{"formula": "a-Ga-Zn-O (cation ratio Ga:Zn = 5:1)", "case": "O atom (bonded to 2 Ga and 1 Zn; 3.36 Å from the defect) at interstitial H (charge -1; as a hydroxyl; nearest metals Ga at 2.5 Å, Zn at 2.5 Å, Ga at 2.6 Å, Ga at 2.7 Å and Ga at 2.9 Å)", "xc": "HSE06 on r²SCAN geometries", "remark": "such values missed their lab check; a learned potential made the glass; metals trap two of the electrons", "¹⁷O NMR quadrupolar coupling parameter C_Q [MHz]": 4.71}
{"formula": "amorphous mixed oxide of indium, gallium and zinc in the atomic proportions 4:1:1", "case": "O atom (bonded to 1 In, 1 Ga and 2 Zn; 3.02 Å from the defect) at an O vacancy holding one H (charge +1; as H on metal; the missing O was bonded to 2 In, 1 Ga and 1 Zn; nearest metals Ga at 1.6 Å, Zn at 2.1 Å, In at 2.4 Å, In at 2.5 Å and Ga at 3.2 Å)", "xc": "LAK on r²SCAN geometries", "remark": "such values missed their lab check; a learned potential made the glass", "¹⁷O NMR quadrupolar coupling parameter C_Q [MHz]": 3.10}
{"formula": "amorphous In-Ga oxide (In:Ga = 1:5)", "case": "O atom (bonded to 3 Ga at 1.80 to 2.04 Å), defect-free, quenched sample 7", "xc": "LAK on r²SCAN geometries", "remark": "such values missed their lab check; a learned potential made the glass", "¹⁷O NMR quadrupolar coupling parameter C_Q [MHz]": 5.35}
{"formula": "amorphous mixed oxide of indium, gallium and zinc in the atomic proportions 1:1:2", "case": "O atom (bonded to 2 In and 1 Zn; 3.84 Å from the defect) at an O vacancy (charge +2; the missing O was bonded to 2 In and 2 Zn; nearest metals Zn at 2.3 Å, In at 2.3 Å, In at 2.3 Å, Zn at 2.8 Å and Zn at 3.2 Å)", "xc": "r2SCAN", "remark": "such values missed their lab check; a learned potential made the glass", "¹⁷O NMR quadrupolar coupling parameter C_Q [MHz]": 5.61, "EFG asymmetry parameter η": 0.36}
{"formula": "a-In-Zn-O (cation ratio In:Zn = 1:5)", "case": "O atom (bonded to 2 In and 2 Zn at 1.96 to 2.24 Å), defect-free, quenched sample 3", "xc": "r²SCAN with semicore states", "remark": "such values missed their lab check; a learned potential made the glass", "¹⁷O NMR quadrupolar coupling parameter C_Q [MHz]": 2.45}
{"formula": "amorphous In-Zn oxide (In:Zn = 5:1)", "case": "O atom (bonded to 4 In; 2.61 Å from the defect) at interstitial H (charge +1; as a hydroxyl; nearest metals Zn at 2.4 Å, In at 2.6 Å, Zn at 2.7 Å, In at 2.7 Å and In at 2.8 Å)", "xc": "HSE06 on r²SCAN geometries", "remark": "such values missed their lab check; a learned potential made the glass", "¹⁷O NMR quadrupolar coupling parameter C_Q [MHz]": 3.80}
{"formula": "amorphous In-Ga-Zn oxide (In:Ga:Zn = 1:2:1)", "case": "O atom (bonded to 2 In and 2 Zn; 2.84 Å from the defect) at interstitial H (charge +1; as a hydroxyl; nearest metals Zn at 2.3 Å, In at 2.4 Å, Ga at 2.6 Å, In at 2.6 Å and Ga at 2.8 Å)", "xc": "HSE06 on r²SCAN geometries", "remark": "such values missed their lab check; a learned potential made the glass", "¹⁷O NMR quadrupolar coupling parameter C_Q [MHz]": -2.15}
{"formula": "amorphous mixed oxide of indium, gallium and zinc in the atomic proportions 1:4:1", "case": "O atom (bonded to 2 Ga and 1 Zn at 1.82 to 1.93 Å), defect-free, quenched sample 6", "xc": "LAK on r²SCAN geometries", "remark": "such values missed their lab check; a learned potential made the glass", "¹⁷O NMR quadrupolar coupling parameter C_Q [MHz]": 5.59}
{"formula": "amorphous mixed oxide of indium, gallium and zinc in the atomic proportions 2:3:1", "case": "O atom (bonded to 1 In and 2 Ga; 2.71 Å from the defect) at an O vacancy holding one H (charge +1; as H on metal; the missing O was bonded to 2 In and 1 Ga; nearest metals Ga at 1.9 Å, In at 1.9 Å, In at 2.5 Å, Ga at 2.9 Å and Zn at 3.0 Å)", "xc": "HSE06 on r²SCAN geometries", "remark": "such values missed their lab check; a learned potential made the glass", "¹⁷O NMR quadrupolar coupling parameter C_Q [MHz]": 6.21}
{"formula": "a-In-Ga-O (cation ratio In:Ga = 2:1)", "case": "O atom (bonded to 1 In and 2 Ga; 3.94 Å from the defect) at interstitial H (charge -1; as a hydroxyl; nearest metals Ga at 2.6 Å, In at 2.7 Å, In at 2.7 Å, In at 2.8 Å and Ga at 3.0 Å)", "xc": "r2SCAN", "remark": "such values missed their lab check; a learned potential made the glass; it may ionize in a larger cell; metals trap two of the electrons, and in HSE06 such forms are almost never as stable as charge +1", "¹⁷O NMR quadrupolar coupling parameter C_Q [MHz]": 3.30, "EFG asymmetry parameter η": 0.56}
{"formula": "a-Ga-Zn-O (cation ratio Ga:Zn = 1:5)", "case": "O atom (bonded to 3 Zn; 3.63 Å from the defect) at interstitial H (charge -1; as a hydroxyl; nearest metals Zn at 2.4 Å, Zn at 2.5 Å, Zn at 2.6 Å, Zn at 2.6 Å and Zn at 2.8 Å)", "xc": "LAK on r²SCAN geometries", "remark": "such values missed their lab check; a learned potential made the glass; it may ionize in a larger cell; metals trap two of the electrons, and in HSE06 such forms are almost never as stable as charge +1; includes a lasting rearrangement of the glass", "¹⁷O NMR quadrupolar coupling parameter C_Q [MHz]": 3.21}
{"formula": "amorphous mixed oxide of indium, gallium and zinc in the atomic proportions 10:1:1", "case": "O atom (bonded to 3 In and 1 Zn; 2.93 Å from the defect) at an O vacancy (charge 0; the missing O was bonded to 4 In; nearest metals In at 1.4 Å, In at 2.1 Å, In at 2.2 Å, In at 2.5 Å and In at 3.8 Å)", "xc": "HSE06 on r²SCAN geometries", "remark": "such values missed their lab check; a learned potential made the glass; it may ionize in a larger cell", "¹⁷O NMR quadrupolar coupling parameter C_Q [MHz]": 2.34}
{"formula": "a-In-Zn-O (cation ratio In:Zn = 1:1)", "case": "O atom (neighbours Zn at 1.95 Å (which has 4 O), Zn at 1.97 Å (4 O), In at 2.09 Å (6 O), In at 2.47 Å (5 O); 2.95 Å from the defect) at an O vacancy holding one H (charge +1; as H on metal; the missing O was bonded to 1 In and 2 Zn; nearest metals Zn at 1.7 Å, Zn at 1.9 Å, In at 2.2 Å, Zn at 3.3 Å and Zn at 3.5 Å)", "xc": "r2SCAN", "remark": "such values missed their lab check; a learned potential made the glass; the sign means little, as η is near 1", "¹⁷O NMR quadrupolar coupling parameter C_Q [MHz]": 2.28, "EFG asymmetry parameter η": 0.80}
{"formula": "amorphous In-Ga-Zn oxide (In:Ga:Zn = 1:3:6)", "case": "O atom (bonded to 1 In, 1 Ga and 1 Zn; 3.46 Å from the defect) at interstitial H (charge -1; as a hydroxyl; nearest metals Zn at 2.3 Å, Zn at 2.3 Å, Zn at 2.6 Å, Zn at 2.7 Å and In at 2.8 Å)", "xc": "LAK on r²SCAN geometries", "remark": "such values missed their lab check; a learned potential made the glass; metals trap two of the electrons, and in HSE06 such forms are almost never as stable as charge +1", "¹⁷O NMR quadrupolar coupling parameter C_Q [MHz]": 4.32}
{"formula": "amorphous Ga-Zn oxide (Ga:Zn = 1:1)", "case": "O atom (bonded to 2 Ga and 1 Zn; 3.96 Å from the defect) at interstitial H (charge +1; as a hydroxyl; nearest metals Zn at 2.4 Å, Ga at 2.4 Å, Zn at 2.4 Å, Ga at 2.6 Å and Zn at 3.0 Å)", "xc": "r2SCAN", "remark": "such values missed their lab check; a learned potential made the glass", "¹⁷O NMR quadrupolar coupling parameter C_Q [MHz]": 4.66, "EFG asymmetry parameter η": 0.47}
{"formula": "amorphous Ga-Zn oxide (Ga:Zn = 2:1)", "case": "O atom (bonded to 2 Ga and 1 Zn; 2.71 Å from the defect) at an O vacancy holding one H (charge -1; as H on metal; the missing O was bonded to 2 Ga and 1 Zn; nearest metals Ga at 1.8 Å, Ga at 1.9 Å, Ga at 3.1 Å, Ga at 3.1 Å and Zn at 3.3 Å)", "xc": "LAK on r²SCAN geometries", "remark": "such values missed their lab check; a learned potential made the glass; metals trap two of the electrons", "¹⁷O NMR quadrupolar coupling parameter C_Q [MHz]": 5.62}
{"formula": "a-In-Zn-O (cation ratio In:Zn = 1:2)", "case": "O atom (bonded to 4 Zn; to 5 Zn without the defect; 2.88 Å from the defect) at an O vacancy holding one H (charge -1; as H on metal; the missing O was bonded to 4 Zn; nearest metals Zn at 1.7 Å, Zn at 1.8 Å, Zn at 2.3 Å, Zn at 3.2 Å and Zn at 3.4 Å)", "xc": "LAK on r²SCAN geometries", "remark": "such values missed their lab check; a learned potential made the glass; it may ionize in a larger cell; metals trap two of the electrons, and in HSE06 such forms are almost never as stable as charge +1; includes a lasting rearrangement of the glass", "¹⁷O NMR quadrupolar coupling parameter C_Q [MHz]": 5.42}
{"formula": "amorphous mixed oxide of indium, gallium and zinc in the atomic proportions 3:1:1", "case": "O atom (bonded to 2 In and 1 Ga; 2.79 Å from the defect) at interstitial H (charge -1; as H on metal; nearest metals In at 1.9 Å, In at 2.2 Å, Ga at 2.8 Å, Zn at 2.9 Å and In at 2.9 Å)", "xc": "HSE06 on r²SCAN geometries", "remark": "such values missed their lab check; a learned potential made the glass; usually not the lowest form at this charge", "¹⁷O NMR quadrupolar coupling parameter C_Q [MHz]": 6.03}
{"formula": "amorphous mixed oxide of indium, gallium and zinc in the atomic proportions 2:1:1", "case": "O atom (bonded to 2 In and 2 Zn; 3.28 Å from the defect) at an O vacancy (charge +2; the missing O was bonded to 3 In and 1 Zn; nearest metals In at 2.2 Å, In at 2.4 Å, In at 2.4 Å, Zn at 2.9 Å and Ga at 3.5 Å)", "xc": "r2SCAN", "remark": "such values missed their lab check; a learned potential made the glass; includes a lasting rearrangement of the glass; the sign means little, as η is near 1", "¹⁷O NMR quadrupolar coupling parameter C_Q [MHz]": 1.90, "EFG asymmetry parameter η": 0.91}
{"formula": "amorphous mixed oxide of indium, gallium and zinc in the atomic proportions 3:1:2", "case": "O atom (bonded to 4 In and 1 Zn; to 3 In and 1 Zn without the defect; 2.88 Å from the defect) at an O vacancy (charge +2; the missing O was bonded to 2 In and 1 Zn; nearest metals Zn at 2.2 Å, In at 2.3 Å, In at 2.4 Å, Zn at 2.7 Å and In at 3.0 Å)", "xc": "LAK on r²SCAN geometries", "remark": "such values missed their lab check; a learned potential made the glass; includes a lasting rearrangement of the glass", "¹⁷O NMR quadrupolar coupling parameter C_Q [MHz]": 2.06}
{"formula": "amorphous In-Ga-Zn oxide (In:Ga:Zn = 2:1:2)", "case": "O atom (bonded to 1 In and 2 Zn; 3.83 Å from the defect) at an O vacancy with one H 2.3 Å away (charge -1; as H on metal; the missing O was bonded to 2 In and 1 Zn; the metals nearest to the vacant site are In at 1.6 Å, In at 1.8 Å, Zn at 2.3 Å, Zn at 2.8 Å and Zn at 3.3 Å)", "xc": "HSE06 on r²SCAN geometries", "remark": "such values missed their lab check; a learned potential made the glass; metals trap two of the electrons, and in HSE06 such forms are almost never as stable as charge +1", "¹⁷O NMR quadrupolar coupling parameter C_Q [MHz]": 4.89}
{"formula": "amorphous mixed oxide of indium, gallium and zinc in the atomic proportions 1:3:2", "case": "O atom (bonded to 1 In and 2 Ga; 2.77 Å from the defect) at an O vacancy (charge +2; the missing O was bonded to 1 In and 2 Ga; nearest metals Ga at 2.4 Å, In at 2.5 Å, Ga at 2.5 Å, Zn at 2.9 Å and Zn at 3.3 Å)", "xc": "HSE06 on r²SCAN geometries", "remark": "such values missed their lab check; a learned potential made the glass", "¹⁷O NMR quadrupolar coupling parameter C_Q [MHz]": 6.18}
{"formula": "a-In-Zn-O (cation ratio In:Zn = 2:1)", "case": "O atom (bonded to 4 In; 3.45 Å from the defect) at interstitial H (charge -1; as a hydroxyl; nearest metals Zn at 2.5 Å, In at 2.6 Å, In at 2.6 Å, Zn at 2.7 Å and In at 2.9 Å)", "xc": "r2SCAN", "remark": "such values missed their lab check; a learned potential made the glass; it may ionize in a larger cell; metals trap two of the electrons, and in HSE06 such forms are almost never as stable as charge +1; includes a lasting rearrangement of the glass; the sign means little, as η is near 1", "¹⁷O NMR quadrupolar coupling parameter C_Q [MHz]": -1.45, "EFG asymmetry parameter η": 0.92}
{"formula": "amorphous mixed oxide of indium, gallium and zinc in the atomic proportions 5:1:6", "case": "O atom (bonded to 2 In and 2 Zn; 2.76 Å from the defect) at interstitial H (charge +1; as a hydroxyl; nearest metals Zn at 2.4 Å, In at 2.5 Å, In at 2.6 Å, In at 2.7 Å and In at 3.0 Å)", "xc": "HSE06 on r²SCAN geometries", "remark": "such values missed their lab check; a learned potential made the glass; the structure isn't a minimum in HSE06", "¹⁷O NMR quadrupolar coupling parameter C_Q [MHz]": -2.01}
{"formula": "a-In-Ga-O (cation ratio In:Ga = 1:1)", "case": "O atom (bonded to 2 In and 2 Ga; 3.01 Å from the defect) at an O vacancy (charge +2; the missing O was bonded to 2 In and 1 Ga; nearest metals In at 1.9 Å, In at 2.3 Å, Ga at 2.6 Å, Ga at 3.1 Å and In at 3.2 Å)", "xc": "LAK on r²SCAN geometries", "remark": "such values missed their lab check; a learned potential made the glass; the sign means little, as η is near 1", "¹⁷O NMR quadrupolar coupling parameter C_Q [MHz]": 2.76}
{"formula": "a-Ga-Zn-O (cation ratio Ga:Zn = 1:2)", "case": "O atom (bonded to 4 Zn; 3.56 Å from the defect) at interstitial H (charge -1; as a hydroxyl; nearest metals Zn at 2.4 Å, Zn at 2.5 Å, Ga at 2.6 Å, Zn at 2.7 Å and Ga at 3.2 Å)", "xc": "LAK on r²SCAN geometries", "remark": "such values missed their lab check; a learned potential made the glass; the structure isn't a minimum in HSE06; metals trap two of the electrons, and in HSE06 such forms are almost never as stable as charge +1; includes a lasting rearrangement of the glass", "¹⁷O NMR quadrupolar coupling parameter C_Q [MHz]": -1.83}
{"formula": "a-In-Ga-O (cation ratio In:Ga = 3:1)", "case": "O atom (bonded to 4 In; 2.28 Å from the defect) at interstitial H (charge -1; as H on metal; nearest metals In at 1.7 Å, In at 2.0 Å, In at 3.0 Å, In at 3.3 Å and In at 3.4 Å)", "xc": "HSE06 on r²SCAN geometries", "remark": "such values missed their lab check; a learned potential made the glass; usually not the lowest form at this charge", "¹⁷O NMR quadrupolar coupling parameter C_Q [MHz]": -2.10}
{"formula": "a-In-Ga-O (cation ratio In:Ga = 1:2)", "case": "O atom (bonded to 1 In and 2 Ga at 1.84 to 2.22 Å), defect-free, quenched sample 6", "xc": "r²SCAN with semicore states", "remark": "such values missed their lab check; a learned potential made the glass", "¹⁷O NMR quadrupolar coupling parameter C_Q [MHz]": 4.67}
{"formula": "amorphous InGaZnO4 (a-InGaZnO4)", "case": "O atom (bonded to 1 In, 1 Ga and 1 Zn; 2.95 Å from the defect) at an O vacancy holding one H (charge -1; as H on metal; the missing O was bonded to 2 Ga and 1 Zn; nearest metals Ga at 1.5 Å, Ga at 1.5 Å, Zn at 2.0 Å, Zn at 3.8 Å and In at 3.8 Å)", "xc": "r2SCAN", "remark": "such values missed their lab check; a learned potential made the glass; metals trap two of the electrons, and in HSE06 such forms are almost never as stable as charge +1", "¹⁷O NMR quadrupolar coupling parameter C_Q [MHz]": 5.33, "EFG asymmetry parameter η": 0.11}
{"formula": "amorphous In-Zn oxide (In:Zn = 1:3)", "case": "O atom (bonded to 1 In and 3 Zn at 1.96 to 2.13 Å), defect-free, quenched sample 7", "xc": "LAK on r²SCAN geometries", "remark": "such values missed their lab check; a learned potential made the glass", "¹⁷O NMR quadrupolar coupling parameter C_Q [MHz]": 2.98}
{"formula": "amorphous In-Ga-Zn oxide (In:Ga:Zn = 5:1:3)", "case": "O atom (bonded to 2 In and 1 Ga at 1.80 to 2.19 Å), defect-free, quenched sample 6", "xc": "LAK on r²SCAN geometries", "remark": "such values missed their lab check; a learned potential made the glass", "¹⁷O NMR quadrupolar coupling parameter C_Q [MHz]": 5.58}
{"formula": "amorphous In-Ga-Zn oxide (In:Ga:Zn = 4:2:3)", "case": "O atom (bonded to 2 In and 2 Zn; 2.78 Å from the defect) at an O vacancy holding one H (charge -1; as H on metal; the missing O was bonded to 1 In, 1 Ga and 2 Zn; nearest metals Zn at 1.6 Å, Ga at 1.7 Å, Zn at 2.0 Å, In at 2.6 Å and Zn at 3.2 Å)", "xc": "HSE06 on r²SCAN geometries", "remark": "such values missed their lab check; a learned potential made the glass; it may ionize in a larger cell; metals trap two of the electrons, and in HSE06 such forms are almost never as stable as charge +1", "¹⁷O NMR quadrupolar coupling parameter C_Q [MHz]": -3.58}